First-principles data

## a shorted capacitor of wurtzite Al0.75Sc0.25N (0001) between Cu(111) electrodes, 8 cation planes thick, ordered alloy with zigzag chains of the rarer cation, fcc Cu strained to fit the film, abrupt single-domain model, at the interface that the polarization points toward
r2SCAN+rVV10 results
remark: not checked against measurements
number of contacts per unit area between film Sc and electrode Cu atoms: 19.5 per nm²
minimum d(Sc–Cu) across the interface (film Sc, electrode Cu): 2.60 Å
mean separation of film Sc and electrode Cu atoms in contact across the interface: 3.21 Å
number of contacts per unit area between film Al and electrode Cu atoms: 16.7 per nm²
minimum d(Al–Cu) across the interface (film Al, electrode Cu): 2.64 Å
mean separation of film Al and electrode Cu atoms in contact across the interface: 2.68 Å